{"compound": "gaseous SnO", "system": "name: tin monoxide", "method": "binary-encounter-Bethe (BEB) theory on G0W0 levels//ωB97X-D3(BJ)", "remark": "not checked against measurements", "total cross section for ionization by electron impact at 100 eV [Å²]": 5.86, "total cross section for ionization by electron impact at 200 eV [Å²]": 4.56, "total cross section for ionization by electron impact at 500 eV [Å²]": 2.64, "total cross section for ionization by electron impact at 1000 eV [Å²]": 1.59}
{"compound": "gaseous CHF2CH2", "system": "name: 2,2-difluoroethyl radical", "method": "binary-encounter-Bethe (BEB) theory on G0W0 levels//ωB97X-D3(BJ)", "remark": "not checked against measurements", "total cross section for ionization by electron impact at 100 eV [Å²]": 6.95, "total cross section for ionization by electron impact at 200 eV [Å²]": 6.08, "total cross section for ionization by electron impact at 500 eV [Å²]": 3.86, "total cross section for ionization by electron impact at 1000 eV [Å²]": 2.42}
{"compound": "gaseous S(O)H2", "system": "name: dihydridooxosulfur", "method": "binary-encounter-Bethe (BEB) theory on G0W0 levels//ωB97X-D3(BJ)", "remark": "not checked against measurements", "total cross section for ionization by electron impact at 100 eV [Å²]": 5.73, "total cross section for ionization by electron impact at 200 eV [Å²]": 4.65, "total cross section for ionization by electron impact at 500 eV [Å²]": 2.77, "total cross section for ionization by electron impact at 1000 eV [Å²]": 1.69}
{"compound": "gaseous LaBr3", "system": "name: lanthanum tribromide", "method": "binary-encounter-Bethe (BEB) theory on G0W0 levels//ωB97X-D3(BJ)", "remark": "not checked against measurements", "total cross section for ionization by electron impact at 100 eV [Å²]": 17.2, "total cross section for ionization by electron impact at 200 eV [Å²]": 12.7, "total cross section for ionization by electron impact at 500 eV [Å²]": 7.09, "total cross section for ionization by electron impact at 1000 eV [Å²]": 4.20}
{"compound": "gaseous YCl3(NMe3)", "system": "name: trichloro(trimethylamine)yttrium", "method": "binary-encounter-Bethe (BEB) theory on Hartree-Fock orbitals with an ωB97M-V threshold", "remark": "not checked against measurements", "total cross section for ionization by electron impact at 100 eV [Å²]": 22.0, "total cross section for ionization by electron impact at 200 eV [Å²]": 17.3, "total cross section for ionization by electron impact at 500 eV [Å²]": 10.1, "total cross section for ionization by electron impact at 1000 eV [Å²]": 6.11}